Calculated properties

Within MACE-MPA-0 (machine-learned potential), Al4 As7 Ga3 (space group #160) is found to have a single-crystal elastic constant C44 of 29.94 GPa, a Hill-averaged Poisson ratio of 0.303, a theoretical Vickers hardness (Hv, empirical model) of 5.211 GPa, an aggregate compressional wave velocity VP of 5.361 km s⁻¹, a polycrystalline transverse sound velocity of 2.849 km s⁻¹ and an elastic Debye temperature θD of 331.0 K.

Li4 Pb1 Rh2 Zn1 (space group #160) was studied in MACE-MPA-0 (machine-learned potential), where its single-crystal elastic constant C44 equals 18.37 GPa, its Hill-averaged Poisson ratio equals 0.340, its aggregate compressional wave velocity VP equals 3.753 km s⁻¹, its polycrystalline transverse sound velocity equals 1.849 km s⁻¹ and its elastic Debye temperature θD equals 249.8 K.